At the r2SCAN+rVV10 level, Be2As2O7 [Pm] shows a formation energy of -1.74 eV atom⁻¹.

According to HSE06, Sn$_3$Cs$_2$Se$_7$ [C2, #5] has a calculated E$_g$ of 1.61 eV.

At the r2SCAN+rVV10 level, MgCu$_3$S$_4$ [P$\bar{4}$m2, #115] shows a volumetric mass density of 3.89 g/cm^3, a cohesive energy per atom of 3.87 eV atom⁻¹ and a total DOS at the Fermi energy of 0.825 per eV per atom.

According to r2SCAN+D3, CaF$_2$·5H$_2$O [C2, #5] has a volumetric mass density of 1.74 g/cm^3 and a formation energy ΔE$_{cp}$ relative to the most competing phases of 26 meV per atom.

According to r2SCAN, NiZr2S4 [Cm] has a magnetic moment per atom of 0.00 μ_B/atom.

At the PBE level, Rh3Te4 [C2/m] shows a formation energy of -0.37 eV atom⁻¹.

At the r2SCAN level, AlTi4N3 [P63/mmc] shows a magnetic moment per atom of 0.00 μ_B/atom.

At the r2SCAN+rVV10 level, ReOCl$_2$ [Immm, #71] shows a magnetic moment per atom of 0.00 μ_B/atom.

At the HSE06 level, ordered Sr$_{0.5}$Ca$_{0.5}$Br$_2$ [R$\bar{3}$m, #166] shows a calculated E$_g$ of 5.62 eV.

According to r2SCAN+rVV10, VTiI$_6$ [Fdd2, #43] has a cell volume per atom of 34.9 Å3/atom.

At the PBE level, SnCoZr [P$\bar{6}$2m, #189] shows a formation energy of -0.47 eV atom⁻¹.

At the HSE06 level, HgTl$_2$Te$_4$ [I$\bar{4}$, #82] shows a calculated E$_g$ of 0.42 eV.

At the PBE level, Ga$_5$CoLu [P4/mmm, #123] shows a cell volume per atom of 17.0 Å3/atom.

According to r2SCAN+rVV10, ZrBr [R$\bar{3}$m, #166] has a volumetric mass density of 5.66 g/cm^3, a formation energy ΔE$_{cp}$ relative to the most competing phases of -55 meV per atom, a cohesive energy per atom of 4.91 eV atom⁻¹ and a total DOS at the Fermi energy of 0.16 per eV per atom.

According to HSE06, CuTlS [Pnma, #62] has a calculated minimum direct band gap of 1.52 eV.

At the r2SCAN level, Tl$_2$IrGd$_2$ [Pn$\bar{3}$m, #224] shows a largest atomic magnetic moment of 7.11 μB, a spontaneous magnetization of 0.00 T, a magnitude of the spin polarization at the Fermi level of 0.0 % and a ferromagnetic stabilization energy relative to the lowest competing magnetic order of -7 meV per magnetic atom.

According to PBEsol+DMFT at 600 K, paramagnetic, Pd$_3$PbO$_6$ [Cmmm, #65] has a ratio of the DMFT effective mass to the band mass of 1.3, a γ per formula unit (DMFT) of 19.7 mJ/(mol K²), a maximum instantaneous local moment along a single axis (DMFT) of 1.19 μB, a DMFT long-time local moment along one axis in the paramagnetic state, maximum over sites of 0.3 μB and a paramagnetic DMFT band gap of 0.0 eV.

According to HSE06, Sc$_2$SrF$_8$ [C2/m, #12] has a calculated E$_g$ of 8.10 eV.

At the DD-r2SCANH with spin-orbit coupling level, Ag$_6$Si$_2$O$_7$ [P2/c, #13] shows a calculated E$_g$ of 1.95 eV.

According to r2SCAN, FeCoSeS$_3$ [Pm, #6] (treated as non-magnetic) has a volumetric mass density of 5.52 g/cm^3, a cohesive energy per atom of 3.82 eV atom⁻¹ and a total DOS at the Fermi energy of 0.702 per eV per atom.

At the r2SCAN level, Ir$_2$GdB$_2$ [Fddd, #70] shows a calculated E$_g$ of 0.00 eV.

According to r2SCAN+rVV10, PdTlPb [P4/mbm] (no spin) has a volumetric mass density of 12.76 g/cm^3, a cohesive energy per atom of 3.50 eV atom⁻¹ and a total DOS at the Fermi energy of 0.337 per eV per atom.

At the PBE level, CrMnCsF$_6$ [F$\bar{4}$3m, #216] shows a formation energy of -2.55 eV atom⁻¹.

According to r2SCAN+rVV10, ZnTl$_2$Te$_4$ [I$\bar{4}$2d, #122] has a cell volume per atom of 34.0 Å3/atom.

According to HSE06, CrMn$_3$O$_6$ [Ia$\bar{3}$, #206] has an electronic band gap at the HSE06 level of 2.07 eV.

According to PBE, Y2Hf3Os2Ir3 [P4/mmm] has a magnetic moment per atom of 0.00 μ_B/atom.

According to HSE06, La$_2$O$_3$Te [Cmm2, #35] has a calculated minimum direct band gap of 2.75 eV.

At the r2SCAN level, Co$_3$Cu$_3$O$_8$ [Pmm2, #25] shows a cell volume per atom of 9.6 Å3/atom.

At the r2SCAN level, CsScP2O7 [P312] shows a magnetic moment per atom of 0.00 μ_B/atom.

At the r2SCAN+rVV10 level, MoVKO$_6$ [P2$_1$, #4] shows a cell volume per atom of 13.5 Å3/atom.

According to PBE, Ti$_5$B$_4$N$_3$ [P$\bar{3}$m1, #164] has a shear modulus of elasticity of 199.3 GPa and an elastic modulus (E) of 477 GPa.

At the r2SCAN+rVV10 level, MnCsCl$_2$F [R3m, #160] shows a magnetic moment per atom of 0.00 μ_B/atom.